DFT results

LAK ΔSCF on r2SCAN geometries predicts that a Zn atom (neighbours O at 1.99, 1.99 and 2.00 Å; H at 1.59 Å; nearest metal Zn at 2.69 Å; 1.59 Å from the defect) at an O vacancy holding two H (charge 0; as two H on metals; the missing O was bonded to 1 Ga and 3 Zn; nearest metals Zn at 1.7 Å, Zn at 1.9 Å, Zn at 2.5 Å, Ga at 3.1 Å and In at 3.4 Å) in a-InGaZnO4 (remark: not checked against measurements; a learned potential made the glass) has an EB(Zn 2p) − ⟨EB(Zn 2p, defect-free film)⟩ of 0.18 eV.